Compound; System; Method; Remark; Result
a-ZrO2/a-Al2O3 stack; "interstitial H (charge +1; 1.8 Å into the amorphous Al2O3 from the interface; nearest its centre are H at 0.0 Å, O at 1.0 Å and O at 1.6 Å) in a stack"; PBEsol on HSE06 geometries; "atoms' shifts narrowly missed their lab check; one small model of the interface"; "defect-induced initial-state ΔEB(O 1s) for one atom at a distance of 3.4 Å from the defect center 0.17 eV; defect-induced initial-state ΔEB(Al 2p) for one atom at a distance of 3.5 Å from the defect center 0.28 eV; defect-induced initial-state ΔEB(O 1s) for one atom at a distance of 3.6 Å from the defect center 0.05 eV"
Al2O3/Al0.25Ga0.75N(0001); "O vacancy (charge 0; 1.7 Å into the amorphous Al2O3 from the interface at the N face (000-1) of Al0.25Ga0.75N; nearest its centre are H at 0.4 Å, Al at 1.9 Å and Al at 2.0 Å) in a stack"; PBEsol on HSE06 geometries; "atoms' shifts narrowly missed their lab check; one small model of the interface; the glass has partly ordered; atoms move off their sites; a bond of the stack has broken"; "defect-induced initial-state ΔEB(O 1s) for one atom at a distance of 2.9 Å from the defect center 0.51 eV; mean initial-state O 1s core-level shift (CLS) in binding energy due to the defect for 2 atoms at 3.1 Å from its centre (lower in value of 2 inequivalent sets there) 0.28 eV; defect-induced chemical shift of the oxygen 1s binding energy (initial state, one atom, higher-valued of 2 environments at 3.1 Å from the defect centre) 0.59 eV; defect-induced N 1s XPS binding energy shift in the initial-state approximation for the one atom of the lower-valued of 2 types located 3.1 Å from the center of the defect -0.05 eV; defect-induced chemical shift of the nitrogen 1s binding energy (initial state, one atom, higher-valued of 2 environments at 3.1 Å from the defect centre) 0.02 eV; defect-induced initial-state ΔEB(Al 2p) for one atom at a distance of 3.3 Å from the defect center 0.24 eV"
a-SiO2/a-InGaZnO4 stack (model 2); "Cu on Ga's site with added H (charge -1; 3.7 Å into the amorphous InGaZnO4 from the interface; nearest its centre are Cu at 1.0 Å, H at 1.0 Å and O at 1.9 Å) in a stack"; PBEsol on HSE06 geometries; "atoms' shifts narrowly missed their lab check; one small model of the interface; includes a wider rearrangement of the stack; a lower structure may be missing"; "defect-induced initial-state ΔEB(O 1s) for one atom at a distance of 1.9 Å from the defect center 0.39 eV; defect-induced initial-state ΔEB(O 1s) for one atom at a distance of 2.0 Å from the defect center 0.71 eV; defect-induced initial-state ΔEB(O 1s) for one atom at a distance of 2.2 Å from the defect center 0.38 eV; defect-induced initial-state ΔEB(Ga 2p) for one atom at a distance of 2.7 Å from the defect center 0.19 eV; defect-induced initial-state ΔEB(O 1s) for one atom at a distance of 2.8 Å from the defect center 0.27 eV; defect-induced initial-state ΔEB(Zn 2p) for one atom at a distance of 2.9 Å from the defect center 0.11 eV"
amorphous HfO2 on amorphous In3GaZn2O8; "O vacancy (charge 0; 0.7 Å into the amorphous In3GaZn2O8 from the interface; nearest its centre are In at 1.6 Å, In at 2.2 Å and In at 2.4 Å) in a stack"; PBEsol on HSE06 geometries; "atoms' shifts narrowly missed their lab check; one small model of the interface"; "defect-induced initial-state ΔEB(O 1s) for one atom at a distance of 3.5 Å from the defect center -0.14 eV; defect-induced initial-state ΔEB(O 1s) for one atom at a distance of 3.6 Å from the defect center -0.42 eV; defect-induced initial-state ΔEB(Zn 2p) for one atom at a distance of 3.6 Å from the defect center 0.08 eV; defect-induced initial-state ΔEB(Hf 4f) for one atom at a distance of 3.6 Å from the defect center 0.01 eV"
amorphous HfO2 on monolayer MoS2; "O vacancy (charge 0; 4.2 Å into the amorphous HfO2 from the interface; nearest its centre are Hf at 2.0 Å, O at 2.1 Å and Hf at 2.1 Å) in a stack"; PBEsol on HSE06+D3(BJ) geometries; "atoms' shifts narrowly missed their lab check; one small model of the interface"; "defect-induced initial-state ΔEB(O 1s) for one atom at a distance of 3.3 Å from the defect center -0.13 eV; defect-induced initial-state ΔEB(Hf 4f) for one atom at a distance of 3.4 Å from the defect center -0.05 eV; defect-induced initial-state ΔEB(O 1s) for one atom at a distance of 3.6 Å from the defect center 0.06 eV"
a-HfO2/a-InGa3Zn2O8 stack; "O vacancy with added F (charge +1; 1.1 Å into the amorphous InGa3Zn2O8 from the interface; nearest its centre are F at 0.0 Å, Hf at 2.0 Å and O at 2.6 Å) in a stack"; PBEsol on HSE06 geometries; "atoms' shifts narrowly missed their lab check; one small model of the interface; includes a wider rearrangement of the stack"; "defect-induced O 1s XPS binding energy shift in the initial-state approximation for the one atom of the lower-valued of 2 types located 2.9 Å from the center of the defect 0.28 eV; defect-induced chemical shift of the oxygen 1s binding energy (initial state, one atom, higher-valued of 2 environments at 2.9 Å from the defect centre) 0.55 eV; defect-induced initial-state ΔEB(Ga 2p) for one atom at a distance of 3.0 Å from the defect center 0.22 eV; defect-induced initial-state ΔEB(O 1s) for one atom at a distance of 3.1 Å from the defect center -0.44 eV; defect-induced initial-state ΔEB(O 1s) for one atom at a distance of 3.2 Å from the defect center 0.10 eV; defect-induced initial-state ΔEB(O 1s) for one atom at a distance of 3.4 Å from the defect center -0.15 eV"
amorphous HfO2 on amorphous InGaZnO4; "Hf on Ga's site with added H (charge +2; 2.3 Å into the amorphous InGaZnO4 from the interface; nearest its centre are O at 1.1 Å, H at 1.4 Å and Hf at 1.4 Å) in a stack"; PBEsol on HSE06 geometries; "atoms' shifts narrowly missed their lab check; one small model of the interface; includes a wider rearrangement of the stack"; "defect-induced initial-state ΔEB(O 1s) for one atom at a distance of 1.1 Å from the defect center 0.10 eV; defect-induced initial-state ΔEB(O 1s) for one atom at a distance of 2.1 Å from the defect center 0.73 eV; defect-induced initial-state ΔEB(O 1s) for one atom at a distance of 2.2 Å from the defect center 0.88 eV; defect-induced initial-state ΔEB(O 1s) for one atom at a distance of 2.3 Å from the defect center 1.01 eV; defect-induced initial-state ΔEB(Zn 2p) for one atom at a distance of 2.6 Å from the defect center 0.45 eV; defect-induced initial-state ΔEB(O 1s) for one atom at a distance of 2.7 Å from the defect center 0.62 eV"
(001)Si/HfO2 structure; "O vacancy (charge 0; 1.0 Å into the amorphous HfO2 from the interface; nearest its centre are Si at 1.3 Å, Hf at 1.9 Å and O at 2.3 Å) in a stack"; PBEsol on HSE06 geometries; "atoms' shifts narrowly missed their lab check; one small model of the interface"; "initial-state ΔBE(O 1s) due to the defect (avg. of 2 atoms, 3.1 Å from defect center) 0.05 eV; defect-induced initial-state ΔEB(Si 2p) for one atom at a distance of 3.2 Å from the defect center 0.01 eV; defect-induced initial-state ΔEB(O 1s) for one atom at a distance of 3.2 Å from the defect center 0.03 eV; defect-induced initial-state ΔEB(O 1s) for one atom at a distance of 3.3 Å from the defect center 0.02 eV; defect-induced initial-state ΔEB(Si 2p) for one atom at a distance of 3.3 Å from the defect center -0.02 eV; defect-induced initial-state ΔEB(Hf 4f) for one atom at a distance of 3.7 Å from the defect center -0.01 eV"
Al2O3 film on a cation-terminated (001) In0.5Ga0.5As substrate; "Ga dangling bond (backed by two As and one O) with added F (charge 0; at the interface; nearest its centre are F at 0.9 Å, Ga at 0.9 Å and O at 2.4 Å) in a stack"; PBEsol on HSE06 geometries; "atoms' shifts narrowly missed their lab check; one small model of the interface; the alloy is an ordered stand-in"; "defect-induced initial-state ΔEB(O 1s) for one atom at a distance of 3.0 Å from the defect center -0.14 eV; defect-induced initial-state ΔEB(Al 2p) for one atom at a distance of 3.1 Å from the defect center -0.08 eV; defect-induced initial-state ΔEB(O 1s) for one atom at a distance of 3.5 Å from the defect center -0.38 eV; defect-induced initial-state ΔEB(In 3d) for one atom at a distance of 3.7 Å from the defect center -0.06 eV; defect-induced initial-state ΔEB(O 1s) for one atom at a distance of 3.8 Å from the defect center -0.13 eV; defect-induced initial-state ΔEB(Al 2p) for one atom at a distance of 3.8 Å from the defect center -0.18 eV"
TaN(001)/amorphous HfO2/TaN(001) with an excess of 4.8 O atoms nm⁻²; "interstitial O (1.9 Å into the amorphous HfO2 from the electrode's outer plane; nearest its centre are O at 0.0 Å, Ta at 2.0 Å and Hf at 2.1 Å) in a stack"; PBEsol on r2SCAN geometries; "atoms' shifts narrowly missed their lab check; one small model of the interface; the stack has a lower, rebuilt form; includes a wider rearrangement of the stack"; "initial-state ΔBE(O 1s) due to the defect (avg. of 2 atoms, 2.7 Å from defect center) -0.09 eV; defect-induced initial-state ΔEB(N 1s) for one atom at a distance of 2.7 Å from the defect center -0.06 eV; defect-induced initial-state ΔEB(O 1s) for one atom at a distance of 3.1 Å from the defect center -0.02 eV; defect-induced initial-state ΔEB(Ta 4f) for one atom at a distance of 3.1 Å from the defect center 0.02 eV; defect-induced initial-state ΔEB(O 1s) for one atom at a distance of 3.2 Å from the defect center -0.04 eV; defect-induced initial-state ΔEB(Ta 4f) for one atom at a distance of 3.3 Å from the defect center 0.15 eV"
amorphous SiO2/monolayer MoS2 stack; "O vacancy (charge 0; 7.6 Å into the amorphous SiO2 from the interface; nearest its centre are Si at 1.4 Å, Si at 1.4 Å and O at 2.3 Å) in a stack"; PBEsol on HSE06+D3(BJ) geometries; "atoms' shifts narrowly missed their lab check; one small model of the interface"; "defect-induced initial-state ΔEB(O 1s) for one atom at a distance of 2.7 Å from the defect center -0.07 eV; defect-induced initial-state ΔEB(Si 2p) for one atom at a distance of 3.0 Å from the defect center 0.06 eV; initial-state ΔBE(O 1s) due to the defect (avg. of 2 atoms, 3.1 Å from defect center) 0.11 eV; defect-induced initial-state ΔEB(Si 2p) for one atom at a distance of 3.3 Å from the defect center 0.00 eV; defect-induced initial-state ΔEB(O 1s) for one atom at a distance of 3.7 Å from the defect center -0.07 eV; defect-induced initial-state ΔEB(Si 2p) for one atom at a distance of 3.8 Å from the defect center 0.02 eV"
HfO2/SiO2/Si(001) stack with La doping in the dielectric; "O vacancy with added F (charge +1; at the SiO2/HfO2 interface nearest the channel's upper face; nearest its centre are F at 0.0 Å, Si at 1.7 Å and O at 2.5 Å) in a stack"; PBEsol on HSE06 geometries; "atoms' shifts narrowly missed their lab check; one small model of the interface"; "initial-state ΔBE(O 1s) due to the defect (avg. of 2 atoms, 3.0 Å from defect center) 0.16 eV; defect-induced O 1s XPS binding energy shift in the initial-state approximation for the one atom of the lower-valued of 2 types located 3.5 Å from the center of the defect 0.19 eV; defect-induced chemical shift of the oxygen 1s binding energy (initial state, one atom, higher-valued of 2 environments at 3.5 Å from the defect centre) 0.27 eV; defect-induced initial-state ΔEB(Si 2p) for one atom at a distance of 3.5 Å from the defect center 0.24 eV; defect-induced initial-state ΔEB(Si 2p) for one atom at a distance of 3.7 Å from the defect center 0.21 eV; mean initial-state O 1s core-level shift (CLS) in binding energy due to the defect for 2 atoms at 3.7 Å from its centre (lower in value of 2 inequivalent sets there) 0.23 eV"
amorphous SiO2 with a monoclinic HfO2(001) overlayer; "Y on Hf's site (charge +1; 1.0 Å into the monoclinic HfO2 from the interface; nearest its centre are Y at 0.0 Å, O at 2.1 Å and O at 2.2 Å) in a stack"; PBEsol on HSE06 geometries; "atoms' shifts narrowly missed their lab check; one small model of the interface"; "defect-induced initial-state ΔEB(O 1s) for one atom at a distance of 2.1 Å from the defect center -0.39 eV; defect-induced initial-state ΔEB(O 1s) for one atom at a distance of 2.2 Å from the defect center 0.02 eV; defect-induced O 1s XPS binding energy shift in the initial-state approximation for the one atom of the lower-valued of 2 types located 2.3 Å from the center of the defect 0.06 eV; defect-induced chemical shift of the oxygen 1s binding energy (initial state, one atom, higher-valued of 2 environments at 2.3 Å from the defect centre) 0.13 eV; defect-induced O 1s XPS binding energy shift in the initial-state approximation for the one atom of the lower-valued of 2 types located 2.4 Å from the center of the defect 0.25 eV; defect-induced chemical shift of the oxygen 1s binding energy (initial state, one atom, higher-valued of 2 environments at 2.4 Å from the defect centre) 2.92 eV"